Task: estimate the HSE06//r2SCAN+rVV10 result for a single Sn adatom on bare InAs(110) (remark: the same calculation in r2SCAN+rVV10 missed its lab check on barriers; the adatom is metastable, as it's lower once it enters or rearranges the surface).
Answer: hopping diffusion barrier in the easiest direction 0.378 eV and hopping diffusion barrier in the second easiest direction 0.811 eV

Q: What does GGA-PBEsol give for a single Co adatom on Mo(110) with Ir in a quarter of its top layer (remark: not checked against measurements; the added element's arrangement is assumed)?
A: The hopping diffusion barrier in the easiest direction is 0.679 eV.

Q: What does RPBE give for a cobalt adatom on iridium (110) (remark: the same calculation in r2SCAN+rVV10 missed its lab check on barriers)?
A: The hopping diffusion barrier in the easiest direction is 0.560 eV, the hopping diffusion barrier in the second easiest direction is 1.137 eV and the barrier for exchange with a surface atom is 1.082 eV.

Task: estimate the r2SCAN+rVV10 result for a single In adatom on bare RuAl(110) (remark: this method missed its lab check on barriers; the program warned about an electronic state; the slab's magnetism may be an artefact).
Answer: hopping diffusion barrier in the easiest direction 0.379 eV and hopping diffusion barrier in the second easiest direction 0.670 eV

Task: estimate the RPBE result for an aluminum adatom on rhodium (110) (remark: the same calculation in r2SCAN+rVV10 missed its lab check on barriers).
Answer: hopping diffusion barrier in the easiest direction 0.250 eV, hopping diffusion barrier in the second easiest direction 1.314 eV and barrier for exchange with a surface atom 0.569 eV

Q: What does RPBE give for a single Al adatom on Ag(110) (remark: the same calculation in r2SCAN+rVV10 missed its lab check on barriers)?
A: The hopping diffusion barrier in the easiest direction is 0.189 eV, the hopping diffusion barrier in the second easiest direction is 0.826 eV and the barrier for exchange with a surface atom is 0.115 eV.

Q: What does RPBE give for a single Co adatom on Cu(111) with Co in a quarter of its top layer (remark: not checked against measurements; the added element's arrangement is assumed)?
A: The hopping diffusion barrier in the easiest direction is 0.561 eV and the barrier for exchange with a surface atom is 1.150 eV.

Q: What does GGA-PBEsol give for a fluorine adatom on platinum (111) (remark: the same calculation in r2SCAN+rVV10 missed its lab check on barriers)?
A: The hopping diffusion barrier in the easiest direction is 0.195 eV.

Q: What does GGA-PBEsol give for H_1 on bare monoclinic ZrO₂(1̄11) (remark: the same calculation in r2SCAN+rVV10 missed its lab check on barriers; it may desorb before it hops)?
A: The hopping diffusion barrier in the easiest direction is 1.491 eV.

Q: What does rev-vdW-DF2 give for one V atom adsorbed on Si(111) with each topmost Si atom capped by a single Cl (remark: the same calculation in r2SCAN+rVV10 missed its lab check on barriers; the adatom is metastable, as it's lower once it enters or rearranges the surface; it may sink or react before it hops)?
A: The hopping diffusion barrier in the easiest direction is 0.412 eV.

Q: What does GGA-PBEsol give for a zinc adatom on tungsten (211) (remark: the same calculation in r2SCAN+rVV10 missed its lab check on barriers)?
A: The hopping diffusion barrier in the easiest direction is 0.337 eV and the hopping diffusion barrier in the second easiest direction is 0.981 eV.

Task: estimate the rev-vdW-DF2 result for a single H atom adsorbed on monolayer 1T-PtSe₂ (remark: the same calculation in r2SCAN+rVV10 missed its lab check on barriers).
Answer: hopping diffusion barrier in the easiest direction 0.514 eV

Q: What does rev-vdW-DF2 give for a single Ni adatom on single-layer WS₂ with its in-plane lattice constant expanded by 3% in both directions (remark: the same calculation in r2SCAN+rVV10 missed its lab check on barriers)?
A: The hopping diffusion barrier in the easiest direction is 0.803 eV.

Task: estimate the GGA-PBEsol result for a phosphorus adatom on aluminum (111) (remark: the same calculation in r2SCAN+rVV10 missed its lab check on barriers).
Answer: hopping diffusion barrier in the easiest direction 0.336 eV

Q: What does GGA-PBEsol give for an iron adatom on gold (111) (remark: the same calculation in r2SCAN+rVV10 missed its lab check on barriers)?
A: The hopping diffusion barrier in the easiest direction is 0.117 eV.

Q: What does r2SCAN+rVV10 give for a single P adatom on Re(0001) (remark: this method missed its lab check on barriers)?
A: The hopping diffusion barrier in the easiest direction is 0.207 eV.

Task: estimate the RPBE result for Pd_1 on clean NiAl(110) (remark: the same calculation in r2SCAN+rVV10 missed its lab check on barriers).
Answer: hopping diffusion barrier in the easiest direction 0.298 eV

Q: What does HSE06//r2SCAN+rVV10 give for a single Mn adatom on monolayer h-BN under 1.5% of biaxial tension (remark: the same calculation in r2SCAN+rVV10 missed its lab check on barriers; a barrier under about 0.01 eV isn't resolved)?
A: The hopping diffusion barrier in the easiest direction is 0.002 eV.

Q: What does GGA-PBEsol give for a palladium adatom on hafnium (0001) (remark: the same calculation in r2SCAN+rVV10 missed its lab check on barriers)?
A: The hopping diffusion barrier in the easiest direction is 0.273 eV.

Q: What does r2SCAN+rVV10 give for Cr_1 on clean TiC(100) (remark: this method missed its lab check on barriers)?
A: The hopping diffusion barrier in the easiest direction is 0.188 eV.

Task: estimate the r2SCAN+rVV10 result for a zinc adatom on osmium (0001) (remark: this method missed its lab check on barriers).
Answer: hopping diffusion barrier in the easiest direction 0.137 eV